First-principles data

tantalum triselenide (space group P2$_1$/m, #11) | r²SCAN+rVV10 | density: 7.94 g/cm³ | energy above competing phases: -52 meV/atom | cohesive energy: 4.87 eV/atom | states at Fermi level: 0.15 per eV per atom